Calculated properties

optB88-vdW predicts that TiWNbC3 [P3m1] has a mean atomic volume of 11 Å³ per atom.
BEEF-vdW predicts that TiV2Sb [P42/mmc] has a mean atomic volume of 16 Å³ per atom.
r²SCAN+D3(BJ)+SOC predicts that Ag3Ge [Pm-3m] has a heat of formation of 0.1 eV per atom.
GGA-PBEsol gives PbCuAgGeS3Se [P1] a mean atomic volume of 22 Å³ per atom.
evGW0@PBEsol gives AlGeO3 [P-31m] (pressurized to 2.5 GPa) a calculated Eg of 6.4 eV.
MS-B86bl gives RaSrSTe [R3m] (uniaxial strain ε = +1% along [0001]) a strain energy of 0.460 meV per atom and an axial stress under uniaxial loading (tensile positive) of 0.446 GPa.
WC predicts that Nb2W2CN [I-4m2] has an average DOS within approximately ±0.2 eV of the Fermi level of 0.401 states/eV per atom.
PBEsol0 predicts that ottemannite (Sn2S3) (uniaxial strain ε = +1.5% along [010]) has a calculated Eg of 1.9 eV. Measurements on unstrained Sn2S3 (Pnma) find a band gap of 1.1 eV.
PET-OMAD-S (machine-learned potential) predicts that In2Ga2N3As [Pmm2] (+1.2% biaxial strain in the (010) plane) has a mean atomic volume of 16 Å³ per atom.
optB88-vdW predicts that PbSc2HfO6 [R3] has a calculated Eg of 3.2 eV.
HSE06 gives D022 TaPd3 [I4/mmm] (uniaxial strain ε = +1.2% along [100]) an average DOS within approximately ±0.2 eV of the Fermi level of 0.272 states/eV per atom, an avg. Fermi velocity vF of 6.855 10⁵ m/s, a strain energy of 1.097 meV per atom and an axial stress under uniaxial loading (tensile positive) of 1.966 GPa.
HSE06 gives Sr2ZrSnO6 [Pm] (remark: doubtful) a harmonic mean of the directional hole effective masses of 5.006 m₀.
MACE-MPA-0 (machine-learned potential) gives InAl3N2P2 [P3m1] (on the lattice of GaAl3N2P2) (remark: without LO-TO splitting) a highest optical phonon frequency at Γ of 711 cm-1.
HSE06+D3(BJ) predicts that BTe [P-3m1] has a calculated direct band gap of 3.371 eV.
HSE06 predicts that YCuSe2 [R-3m] has a lowest optical-branch frequency at the BZ center (negative for an imaginary mode) of 62.61 cm-1.
GGA-PBEsol gives NbCu2Pt [P4/mmm] (remark: without LO-TO splitting) a highest optical phonon frequency at Γ of 213 cm-1.